Calculated properties

Task: estimate the transition-state theory on HSE06-D3(BJ)//r²SCAN+rVV10 result for H2 adsorbed on Si(100)-(2×1), with one H on each dimer atom, carrying the product of Si-H* + MoCl5 → Si-MoCl4* + HCl (surface cell area 1.18 nm²) (remark: not checked against measurements).
Answer: base-10 logarithm of the rate constant for desorption of the intact molecule in s⁻¹ at 150 °C 12.3, base-10 logarithm of the rate constant for desorption of the intact molecule in s⁻¹ at 250 °C 12.2, base-10 logarithm of the rate constant for desorption of the intact molecule in s⁻¹ at 350 °C 12.1 and base-10 logarithm of the rate constant for desorption of the intact molecule in s⁻¹ at 450 °C 12.0

Q: What does HSE06 on r²SCAN geometries give for a Zn atom (bonded to 4 O at 1.89 to 2.08 Å) in amorphous In-Ga-Zn oxide (In:Ga:Zn = 4:1:1) (defect-free, quenched sample 3) (remark: such values missed their lab check; a learned potential made the glass)?
A: The ⁶⁷Zn quadrupolar coupling constant C_Q is 34.4 MHz.

Task: estimate the CCSD(T)//ωB97X-D3(BJ) result for the gas-phase dissociative electron attachment e⁻ + Sc(vinyl)Cl2 → Sc(vinyl)Cl + Cl⁻ (remark: not checked against measurements).
Answer: 0 K thermochemical threshold energy 1.85 eV

Q: What does optB88-vdW//rev-vdW-DF2 give for Mo(PF3) surface species on an MoSi2(112) slab (tetragonal, Si-terminated) (remark: the same calculation in rev-vdW-DF2 missed its lab check)?
A: The formation energy relative to Mo(s), HF(g), PH3(g) and H2(g) is -2.44 eV.

Task: estimate the a collision-limit estimate on ωB97M-V//PBE0-D3(BJ) result for the gas-phase reaction BBr3(NMe3) → BBr3 + NMe3 (remark: not checked against measurements).
Answer: upper-bound log10 k(p→∞) at 200 °C, with k in s⁻¹ 4.1, upper-bound log10 k(p→∞) at 300 °C, with k in s⁻¹ 6.7 and upper-bound log10 k(p→∞) at 400 °C, with k in s⁻¹ 8.6

Task: estimate the r²SCAN+rVV10 result for the reaction Si-C + HF → Si-F + H-C of one molecule with one Si-C bond in amorphous SiOCN with 11% H (modelled as Si40O40N18C10H14) (at one 1.98 Å bond picked for a low product, with the attacked Si bonded to 3 O and 1 C, and the leaving C to 2 H and 2 Si at angles of 101°, 102° and 140° to the bond) (remark: the glass is a bond-switching model).
Answer: zero-point energy correction to the pre-reaction complex energy (relative to the free gas and the empty glass) 0.07 eV, zero-point energy correction to the transition-state energy relative to the free gas and the empty glass -0.02 eV and ZPE correction to ΔE_rxn (relative to the separated gas molecule and glass) 0.13 eV

Task: estimate the r²SCAN+rVV10 result for the reaction H* + H* → H2(g) (recombinative desorption) at two bonded surface atoms (Ga-H and N-H) on otherwise clean GaN(10-10), strained by +3.0% in its plane (1.40 nm² cell).
Answer: TS distance between the two H atoms that become bonded 0.93 Å, TS bond length of the Ga–H bond that is cleaved 1.89 Å, TS bond length of the N–H bond that is cleaved 1.56 Å and minimum possible magnitude of the imaginary frequency at the saddle point 1143 1/cm

Q: What does r2SCAN give for V_O defect in amorphous InGaZnO4 generated with a cooling rate of 3 K/ps (sample-averaged) (remark: a learned potential made the glass; not checked against measurements)?
A: The long-range E_m from the lowest-energy site in the +2 charge state is 1.56 eV.

Task: estimate the rev-vdW-DF2 result for HCO adsorbed on Sc/Si-terminated ScSi(010) (axes c < a < b) (remark: the program warned about an electronic state).
Answer: net atoms-in-molecules (AIM) charge of the adsorbate -1.88 e, work function change upon adsorption at one adsorbate per 1.16 nm² 0.18 eV and top harmonic vibrational frequency of the adsorbed species 2840 1/cm

Q: What does B2GP-PLYP-D3(BJ)//ωB97X-D3(BJ) give for the gas-phase dissociation Co(CO)(NO)(N2) → Co(CO)(N2) + NO (remark: not checked against measurements; the double hybrid and the other functionals disagree; spin-contaminated)?
A: The bond cleavage energy at 0 K is 0.61 eV.

Q: What does dielectric-dependent range-separated hybrid r²SCAN give for free-standing 2H-MoS2 monolayer with La at the Mo site (remark: such values missed their lab check)?
A: The (-/2-) thermodynamic transition level above the valence band edge is 2.29 eV, the (-/2-) thermodynamic transition level below the conduction band edge is 0.46 eV and the ε(-1/-2) vs. vacuum is -4.37 eV.

Task: estimate the optB88-vdW//r²SCAN+rVV10 result for the reaction [C5H7O2]* + Mo(C6H6)2 → [C5H7O2]Mo(C6H6)* + C6H6 at a full inhibitor layer of acetylacetone (enol) (bound by Hacac → C5H7O2* + ½ H2; 3.3 per nm²), less one molecule per cell, on pristine Mo(110) (surface cell area 1.54 nm²) (remark: not checked against measurements; a structure isn't fully relaxed; from a constrained structure, not a true saddle; the constraint may raise the top).
Answer: apparent barrier (transition state vs. separated reactants) 1.56 eV

Task: estimate the HSE06 + transition-state theory with a kT/h prefactor result for an unsaturated bond on a Ga atom bonded to three N atoms, close to the interface of Si3N4 on the polar faces of Al0.25Ga0.75N (0.6 Å into the Al0.25Ga0.75N from interface 1, the metal face, (0001), of Al0.25Ga0.75N against Si3N4, total charge +1, reaction: Ga-H + H on an anion → bare Ga + H2) (remark: one path at one site in one model; not checked against measurements).
Answer: lg(k_f/s⁻¹), ZPE-corrected, at 125 °C -2.5, lg(k_f/s⁻¹), ZPE-corrected, at 400 °C 4.0, decadic logarithm of the ZPVE-corrected rate constant of the reverse reaction in s⁻¹ at 125 °C 8.1 and decadic logarithm of the ZPVE-corrected rate constant of the reverse reaction in s⁻¹ at 400 °C 10.3

Q: What does r²SCAN+rVV10//rev-vdW-DF2 give for the surface reaction CH2C(C)CC(CH)CH2* + O* ⟶ CH2C(C)CC(CH)CH* + OH* on the Ru(10-15) slab (remark: the same calculation in rev-vdW-DF2 missed its lab check)?
A: The transition-state energy relative to the separately adsorbed reactants is 1.89 eV.

Task: estimate the HSE06 result for Cd on Hf's site in HfO2 in Pca21 (remark: the host's gap may be too narrow).
Answer: (0/2-) thermodynamic transition level above the valence band edge 1.17 eV and (0/2-) thermodynamic transition level below the conduction band edge 4.90 eV

Task: estimate the HSE06 on r²SCAN geometries result for an O atom (bonded to 2 In, 1 Ga and 1 Zn; to 1 In, 1 Ga and 2 Zn without the defect; 3.22 Å from the defect) at interstitial H (charge +1; as a hydroxyl; nearest metals In at 2.5 Å, In at 2.7 Å, In at 2.7 Å, In at 2.7 Å and Zn at 2.7 Å) in amorphous In-Ga-Zn oxide (In:Ga:Zn = 2:2:1) (remark: such values missed their lab check; a learned potential made the glass; includes a lasting rearrangement of the glass).
Answer: electric quadrupole coupling constant C_Q of the O-17 nucleus -3.29 MHz